Formula	Space group	Case	Method	Minimum O-Al distance [Å]
cubic ruthenium monoaluminide	Pm-3m	F-O complex (off-center substitutional F at the Ru site, interstitial O), CsCl type structure, 108-site supercell, 4.54 Å apart, sharing no host neighbours, F beside 2 Al, O beside 2 Al and 4 Ru	r²SCAN	1.82